With r2SCAN meta-GGA, we obtain for C interstitial at the coincidence-site interface between θ-CuAl2(001) (Al-terminated) and WC-type TaN(0001) (Ta-terminated) (most stable site, one solute atom per 1.08 nm², matched at 3:15 surface cells, rotated by 15°, TaN strained by 0.1% and -3.7%) (remark: an idealized interface, with no sites tried inside the TaN) a smallest C-Al spacing around the C solute of 1.99 angstrom, a Bader partial charge of the C impurity atom of -3.13 e and a Voronoi volume of the C solute of 10.7 Å3.